Calculated properties

formula & system & theory & remark & nuclear quadrupole coupling constant C_Q of ²H [MHz] & asymmetry parameter of the nuclear quadrupole interaction \\
\hline
a-InGaZnO4 & H atom (of a hydroxyl; nearest O at 0.974 and 2.32 Å; its O has Zn at 2.08 Å (which has 4 O), Ga at 2.13 Å (5 O), In at 2.18 Å (5 O)) at interstitial H (charge +1; as a hydroxyl; nearest metals Zn at 2.5 Å, Ga at 2.5 Å, In at 2.6 Å, In at 3.4 Å and In at 3.4 Å) & LAK on r2SCAN geometries & such values missed their lab check, which had only other elements; a learned potential made the glass & 0.276 & 0.06 \\
amorphous multicomponent oxide with In, Ga and Zn cations in a mole ratio of 4:2:3 & H atom (neighbours In at 1.87 Å (which has 5 O), In at 2.08 Å (4 O), Zn at 2.17 Å (4 O); nearest O at 2.56 and 2.69 Å) at an O vacancy holding two H (charge 0; as two H on metals; the missing O was bonded to 3 In; nearest metals In at 1.9 Å, In at 2.2 Å, In at 2.3 Å, Zn at 2.9 Å and Zn at 3.2 Å) & DFT-r2SCAN & such values missed their lab check, which had only other elements; a learned potential made the glass & 0.043 & 0.63 \\
amorphous multicomponent oxide with In, Ga and Zn cations in a mole ratio of 1:3:6 & H atom (neighbours Zn at 1.58 Å (which has 3 O), Zn at 1.68 Å (4 O); nearest O at 2.51 and 2.51 Å) at an O vacancy holding two H (charge 0; as two H on metals; the missing O was bonded to 1 Ga and 3 Zn; nearest metals Ga at 1.9 Å, Zn at 2.0 Å, Zn at 2.0 Å, Zn at 2.3 Å and Ga at 3.4 Å) & DFT-r2SCAN & such values missed their lab check, which had only other elements; a learned potential made the glass & 0.069 & 0.47 \\
amorphous multicomponent oxide with In, Ga and Zn cations in a mole ratio of 3:1:2 & H atom (neighbours Ga at 1.71 Å (which has 5 O), In at 2.18 Å (3 O); nearest O at 2.56 and 2.67 Å) at an O vacancy holding two H (charge 0; as two H on metals; the missing O was bonded to 2 In and 1 Ga; nearest metals In at 1.8 Å, Ga at 2.1 Å, In at 2.4 Å, Ga at 3.1 Å and Zn at 3.4 Å) & DFT-r2SCAN & such values missed their lab check, which had only other elements; a learned potential made the glass; includes a lasting rearrangement of the glass & 0.054 & 0.20 \\